{"compound": "tetragonal TiNbCo4Al2", "space_group": "P-4m2, No. 115", "method": "PW91", "remark": "doubtful: the average over energy may be far from the value at the Fermi level itself, and can even change the other way", "density of states within about 0.2 eV of the Fermi level [states/eV per atom]": 0.915}
{"compound": "rammelsbergite (NiAs2)", "method": "LDA", "density of states within about 0.2 eV of the Fermi level [states/eV per atom]": 0.399, "energy relative to the C2/c structure [meV/atom]": -146.7}
{"compound": "cubic VCr", "space_group": "Pm-3m, No. 221", "method": "PBE", "density of states within about 0.2 eV of the Fermi level [states/eV per atom]": 0.925, "mean Fermi velocity [10⁵ m/s]": 4.596}
{"compound": "hexagonal CuInSn2", "space_group": "P-6m2, No. 187", "method": "LDA", "remark": "doubtful", "density of states within about 0.2 eV of the Fermi level [states/eV per atom]": 0.400}